Simulation summary

crystal  case  method  remark  nuclear quadrupole coupling constant C_Q of ¹⁷O [MHz]  electric-field-gradient (EFG) asymmetry η
a-In-Zn-O (cation ratio In:Zn = 1:2)  O atom (bonded to 1 In and 3 Zn; 3.03 Å from the defect) at two interstitial H from a split H2 (charge 0; as one H on metal and a hydroxyl; the metals nearest to either H are Zn at 1.6 Å, Zn at 2.4 Å, Zn at 2.4 Å, Zn at 2.5 Å and In at 2.6 Å)  DFT-r2SCAN  such values missed their lab check; a learned potential made the glass  -1.11  0.88
a-In-Ga-O (cation ratio In:Ga = 2:1)  O atom (bonded to 2 In and 1 Ga at 1.83 to 2.26 Å), pristine structure from quench run 7  DFT-r2SCAN  such values missed their lab check; a learned potential made the glass  4.05  0.73